Calculated properties

## triclinic C17H10ClF4N3 in P-1, #2
r2SCAN+rVV10 results
electron effective mass m*: 16.00 mₑ

## monoclinic C4H14I6N2Pb in P21/c, #14
r2SCAN+rVV10 results
electron effective mass m*: 0.49 mₑ

## monoclinic Rb2Nd2HfS6 in C2/m, #12
r2SCAN+rVV10 results
electron effective mass m*: 0.75 mₑ

## hexagonal ordered W0.75Mo0.25S2 in P-6m2, #187
r2SCAN+rVV10 results
electron effective mass m*: 0.72 mₑ

## Li2PdO3 in C2/m
r²SCAN results
electron effective mass m*: 1.50 mₑ

## monoclinic C20H32O6 in C2, #5
r2SCAN+rVV10 results
electron effective mass m*: 6.50 mₑ

## tetragonal Ra3Zr2S7 in I4/mmm, #139
r2SCAN+rVV10 results
electron effective mass m*: 0.30 mₑ

## monoclinic Na4ThS4 in C2/m, #12
r2SCAN+rVV10 results
electron effective mass m*: 1.40 mₑ

## trigonal Cr3SeI4Cl3 in P3m1, #156
r2SCAN+U+rVV10 results
electron effective mass m*: 1.30 mₑ

## triclinic C12H10N2O3 in P-1, #2
r2SCAN+rVV10 results
electron effective mass m*: 6.60 mₑ

## triclinic Fe2ScSnO6 in P1, #1
r2SCAN+U results
electron effective mass m*: 3.20 mₑ

## tetragonal CaZnF4 in I41/amd, #141
r²SCAN results
electron effective mass m*: 0.65 mₑ

## triclinic Lu2FeTiO6 in P-1, #2
r2SCAN+U results
electron effective mass m*: 4.10 mₑ

## cubic Zn(NO3)2 (zinc dinitrate) in Pa-3, #205
r²SCAN results
electron effective mass m*: 17.00 mₑ

## monoclinic BaAl4O7 in C2/c, #15
r²SCAN results
electron effective mass m*: 0.44 mₑ

## orthorhombic Fe2Mo3O12 (iron(III) molybdate) in Pbcn, #60
r2SCAN+U results
electron effective mass m*: 22.00 mₑ

## rhombohedral RbAl(SeO3)(SeO4) in R-3m, #166
r²SCAN results
electron effective mass m*: 0.66 mₑ

## orthorhombic CrThSe3 in Pnma, #62
r²SCAN results
electron effective mass m*: 1.50 mₑ

## Ce2H2I3Cl in P3m1
r2SCAN+rVV10 results
electron effective mass m*: 50.00 mₑ

## tetragonal Cs2CuF6 in I4/mmm, #139
r²SCAN results
electron effective mass m*: 7.90 mₑ

## Nd2TeS2 in P-3m1
r2SCAN+rVV10 results
electron effective mass m*: 0.56 mₑ

## hexagonal Ba5Ru2O9Cl2 in P63/mmc, #194
r²SCAN results
electron effective mass m*: 3.70 mₑ

## Ag2AlSbSe4 in P1
r2SCAN+rVV10 results
electron effective mass m*: 0.66 mₑ

## C8H16FeN4Na2O4S2 in P21/c
r2SCAN+rVV10 results
electron effective mass m*: 7.60 mₑ

## trigonal FrRb2H3 in P-3m1, #164
r2SCAN+rVV10 results
electron effective mass m*: 0.48 mₑ

## cubic Na6ZnF8 in Fm-3m, #225
r²SCAN results
electron effective mass m*: 0.58 mₑ

## Cs3Li2Br5 in Imm2
r2SCAN+rVV10 results
electron effective mass m*: 0.34 mₑ

## monoclinic NH4N2SO2F5 in P21/m, #11
r2SCAN+rVV10 results
electron effective mass m*: 3.70 mₑ

## triclinic C16H18N4O4 in P-1, #2
r2SCAN+rVV10 results
electron effective mass m*: 3.10 mₑ

## triclinic BiZn2VO6 in P-1, #2
r²SCAN results
electron effective mass m*: 4.20 mₑ

## orthorhombic KTaP2O6(P2O7) in P212121, #19
r²SCAN results
electron effective mass m*: 9.20 mₑ

## rhombohedral Ni3PaO6 in R3, #146
r2SCAN+U results
electron effective mass m*: 1.50 mₑ